Computed values

| crystal | symmetry | functional | calculated band gap [eV] |
|---|---|---|---|
| Gd2O15W4 | P21/c, No. 14 | HSE06 | 5.48 |
| Ca3MgTe4 | R-3m, No. 166 | r²SCAN+rVV10 | 1.94 |
| BeMg3Te4 | Pmn21, No. 31 | DD-RSH-CAM with spin-orbit coupling | 3.63 |
| Cl36MnNa18V5 | P2, No. 3 | HSE06 | 1.59 |